{"formula": "splitting of C2H5* into co-products CH3* and CH2* on the (100) face of rhodium", "xc": "harmonic transition-state theory on r²SCAN+rVV10//rev-vdW-DF2", "remark": "the same calculation in rev-vdW-DF2 missed its lab check on barriers", "200 °C forward rate constant, log10(k/s⁻¹)": 2.4, "300 °C forward rate constant, log10(k/s⁻¹)": 4.3, "400 °C forward rate constant, log10(k/s⁻¹)": 5.7, "log10 of the reverse rate constant in s⁻¹ at 300 °C, per site at unit coverages": 1.6}
{"formula": "W", "sg": "Pm-3n", "case": "dissolved Mn", "xc": "DFT-r2SCAN", "remark": "this method missed its lab check on differences between solutes", "equilibrium activation energy for diffusion by the vacancy mechanism, relative to its most stable site [eV]": 6.69}
{"formula": "gas-phase protonolysis Ir(acac)(CO)2 + HBr → IrBr(CO)2 + Hacac", "case": "Hacac: acetylacetone (enol), acac: acetylacetonate", "xc": "ωB97M-V//ωB97X-D3(BJ)", "remark": "this method missed its lab check on activation energies; the saddle lies below the separated products", "singlet TS enthalpy relative to isolated reactants (T = 298 K) [kJ mol⁻¹]": 55.7}
{"formula": "hexagonal Co", "sg": "P63/mmc", "case": "(2-1-10)-oriented surface, non-reconstructed, misoriented from (10-10), terraces capped by a narrowly spaced plane pair, second most energetically favorable edge termination at the PBEsol level, its lowest-coordination site being Co with 5 nearest neighbors", "xc": "LDA on rescaled PBEsol geometries", "remark": "not checked against measurements", "WF [eV]": 4.47, "experiment": "Co (hcp, P63/mmc): work function = 5 eV"}
{"formula": "(001)-oriented monoclinic HfO2 after surface hydroxylation (7.6 × 10¹⁴ OH/cm² in bridging sites)", "case": "surface Hf atom (bonded to 6 O, and to O of the adsorbate; 1.1 Å below the adsorbate-free surface's top heavy atom; one of 2 alike) beside intact adsorbed CO2, coverage 0.95 × 10¹⁴ cm⁻²", "xc": "PBEsol ΔSCF on r²SCAN+rVV10 geometries", "remark": "its lab check passed, but had no case like this; a bond of the surface opens; less sure for a transition metal in a compound", "Hf 4f7/2 core-level shift with respect to the substrate line [eV]": 0.20}
{"formula": "wurtzite GaN", "sg": "P63mc", "case": "Cd on Ga's site next to Zn on Ga's site, in its lowest form at each charge", "xc": "DFT-r2SCAN", "remark": "the pair may not be bound; its two charges lie on unlike sites or axes; not checked against measurements", "(-/2-) CTL above the VBM [eV]": 0.98, "pressure coefficient of ε(-1/-2) − EV [meV/GPa]": 7, "pressure coefficient of the (-1/-2) transition level relative to the conduction band, as depth below the CBM [meV/GPa]": 29}
{"formula": "TiF4 adsorbed on Al-terminated Al3Ti(110) precovered with 17.1 H per nm²", "case": "1.4 nm² cell", "xc": "RPBE//rev-vdW-DF2", "remark": "the same calculation in rev-vdW-DF2 missed its lab check on clean surfaces; the search may have missed a lower arrangement of the layer", "binding energy to the surface (negative if bound) [eV]": -0.39}
{"formula": "rhombohedral ZnInGaO4", "sg": "R3m", "case": "zinc-site arsenic, ordered structure, +1 charge state", "xc": "r²SCAN + T-matrix", "remark": "not checked against measurements; the defect's scattering is probably a little low; a charged defect's resonance can depend on the cell's size; the real, disordered material conducts heat much less well", "lowest frequency of resonant phonon scattering, identified from phase shifts, sharp or broad [THz]": 2.1}
{"formula": "ZrO2, polar orthorhombic phase (Pca21)", "case": "in-plane lattice fixed to the polar phase's (101) plane at +1% biaxial strain, most stable orientation of this phase", "xc": "r²SCAN+rVV10", "average Bader charge of Zr [e]": 2.69, "average Bader charge of O [e]": -1.35}
{"formula": "cubic Y2O3", "sg": "Ia-3", "case": "nitrogen–fluorine complex (N(O)–F(O)), charge +1, spin 1/2, about C1 symmetry, nucleus: F with 4 Y at 2.33 to 2.53 Å, part of the defect, 2.96 Å from the atom with the most spin", "xc": "DFT-HSE06", "remark": "in a test radical the isotropic part was over 25% off the all-electron value", "principal fluorine-19 hyperfine coupling closest to zero [MHz]": 3.80, "¹⁹F principal hyperfine coupling constant (intermediate in magnitude) [MHz]": -4.79, "largest-magnitude ¹⁹F HFC tensor principal component [MHz]": -5.89, "core-electron contribution A1c to the ¹⁹F Fermi contact term [MHz]": -0.84}
{"formula": "amorphous SiO2 with 4.1 F per nm²", "case": "surface O atom (bonded to Si, and to O of the adsorbate; 2.0 Å below the adsorbate-free surface's top heavy atom) beside adsorbed atomic O, coverage 0.69 per nm²", "xc": "r²SCAN+rVV10", "remark": "one small patch, and a learned potential made the glass; the surface is metastable, as it has a lower form; a bond of the surface opens", "O-Si bond distance [angstrom]": 1.65, "d(O–O) to the adsorbate [angstrom]": 1.46}
{"formula": "amorphous In-Ga-Zn oxide (In:Ga:Zn = 1:3:6)", "case": "O atom (of those within 4 Å) whose 1s level changes most at an O vacancy (charge +2)", "xc": "r²SCAN with half a core hole", "remark": "such values missed their lab check; a learned potential made the glass; some sites aren't minima in HSE06; most sites include a lasting rearrangement of the glass", "O K-edge XANES onset energy shift with respect to the same atom in the defect-free host, averaged over the 3 sites where the absorber is bonded to 1 Ga and 2 Zn [eV]": -0.48, "O K-edge XANES onset energy shift with respect to the same atom in the defect-free host, averaged over the 6 sites where the absorber is bonded to 1 Ga and 3 Zn [eV]": 0.09, "ΔE_onset(O K-edge), defect minus pristine at the same atom, mean of 4 sites bonded to 1 In, 1 Ga and 1 Zn [eV]": -0.42, "ΔE_onset(O K-edge), defect minus pristine at the same atom, mean of 7 sites bonded to 1 In, 1 Ga and 2 Zn [eV]": -0.02, "O K-edge XANES onset energy shift with respect to the same atom in the defect-free host, averaged over the 3 sites where the absorber is bonded to 1 In and 3 Zn [eV]": -0.13, "site-matched ΔE0 of the O K edge onset relative to the pristine host, averaged over 3 sites bonded to 4 Zn [eV]": -0.01}
{"formula": "diamond (Fd-3m) with B_C defects at a concentration of 1.4×10²¹ cm⁻³ (site fraction 0.781%)", "case": "periodically repeated neutral dopants, lattice constants fixed at the undoped r2SCAN values, no SOC", "xc": "LAK on r²SCAN geometries", "remark": "not checked against measurements", "hole–dopant coupling strength (RMS matrix element × cell volume, Δk = 0.76 Å⁻¹, 0.51 eV from the VBM) [eV Å³]": 22}
{"formula": "CdTe", "case": "cadmium-site germanium, spin state with total moment 0 μB for defect charge +2 and 1 μB for defect charge +1", "xc": "HSE06 + one-dimensional multiphonon theory", "remark": "other routes probably dominate; depends on where the coupling is taken; such values missed their lab check badly, and real capture can be far faster", "hole capture cross section by direct multiphonon emission at room temperature for the defect in charge state +1 [cm²]": 1e-19, "hole capture cross section by direct multiphonon emission at 150 K for the defect in charge state +1 [cm²]": 2.8e-20, "hole capture cross section by direct multiphonon emission at 450 K for the defect in charge state +1 [cm²]": 1.6e-19, "Cp (300 K, direct multiphonon capture, defect charge q = +1 before capture) [cm³/s]": 1.3e-12, "apparent activation energy Eσ for hole capture at charge +1, from the cross-section near 300 K [eV]": 0.04}
{"formula": "SiCl4 on Si-terminated Mo3Si(110) with 14.8 F atoms per nm² preadsorbed", "case": "A = 1.35 nm²", "xc": "optB88-vdW//rev-vdW-DF2", "remark": "the same calculation in rev-vdW-DF2 missed its lab check on clean surfaces; the surface itself rearranges; the layer has a lower arrangement that the search missed; may include a further rebuilding of the surface", "binding energy to the surface (negative if bound) [eV]": -0.52, "shift in adsorption energy vs. the clean surface (positive if weaker) [eV]": 0.02}
{"formula": "orthorhombic Mo2C", "sg": "Pbcn", "case": "solute Li atoms, rich limits from the elemental reference phases or the onset of spontaneous vacancy formation, neglecting secondary compound phases", "xc": "PBEsol on r²SCAN geometries", "remark": "the same calculation in r2SCAN missed its lab check", "activation energy for Mo-vacancy-mediated diffusion at equilibrium under Mo-rich conditions, referenced to the most stable site [eV]": 5.63, "equilibrium activation energy for diffusion by the Mo vacancy mechanism, relative to its most stable site (C-rich limit) [eV]": 5.33}